Computed values

α-cristobalite SiO2(101) with 4.9 single silanols per nm², band of the symmetric Mo-Cl stretch of Cl bonded to Mo (one mode per cell) at the reacting site before the step O-MoCl4* + AlEt3 → O-MoEtCl3* + AlEt2Cl (earlier: MoCl5 binds at O-H and loses Cl as HCl), 1.6 nm² cell by rev-vdW-DF2 → mean length of the bonds involved in the stretch 2.262 angstrom